First-principles data

amorphous In-Ga-Zn oxide (In:Ga:Zn = 4:2:3), O atom (bonded to 2 In and 1 Ga; 3.73 Å from the defect) at an O vacancy holding one H (charge -1; as H on metal; the missing O was bonded to 3 In; nearest metals In at 1.4 Å, In at 2.1 Å, In at 2.3 Å, Zn at 2.9 Å and Zn at 3.3 Å) by r2SCAN (remark: such values missed their lab check; a learned potential made the glass; it may ionize in a larger cell; metals trap two of the electrons, and in HSE06 such forms are almost never as stable as charge +1) → ¹⁷O quadrupole coupling C_Q (eQV_zz/h) 4.93 MHz, quadrupole asymmetry parameter η 0.53
pristine GaAs(110), In atom (in C2H6In; bonded to 2 C, and to As of the surface) of reacted InMe3 (split into C2H6In (on As) and CH3 (on Ga)), surface coverage 0.74 nm⁻² by r2SCAN on r2SCAN+rVV10 geometries (remark: other products may be lower) → ground-state Bader charge of In 1.07 e, final-state partial charge on In from Bader analysis, including the charge of the core hole 1.28 e, ΔN_Bader of the adsorbate (core-hole state minus ground state, overestimates charge transfer) 0.50
amorphous InGaZnO_x (In/Ga/Zn molar ratio 3/1/1), Zn atom (bonded to 4 O; 2.91 Å from the defect) at interstitial H (charge +1; as a hydroxyl; nearest metals In at 2.6 Å, Zn at 2.7 Å, In at 2.7 Å, Ga at 2.7 Å and In at 2.8 Å) by HSE06 on r2SCAN geometries (remark: such values missed their lab check; a learned potential made the glass; the sign means little, as η is near 1) → ⁶⁷Zn NMR quadrupolar coupling parameter C_Q -16.4 MHz
Si₄₆N₃₂C₂₆H₂₈ model of a-SiCN:H at 21 at% H, one Cl2 molecule, most favorable site in one cell, center to nearest glass atom 2.22 Å before insertion, shortest contact after insertion 2.02 Å for Cl–H, no thermal motion by r2SCAN+rVV10 (remark: the glass is a bond-switching model; for the intact gas, which may also react with the glass; the gas is partly an ion, which semilocal DFT favours) → QTAIM charge of the molecule -0.35 e, bond length of the molecule 2.122 Å, displacement of the most displaced atom of the amorphous host 0.36 Å, strain energy of the glass network 0.30 eV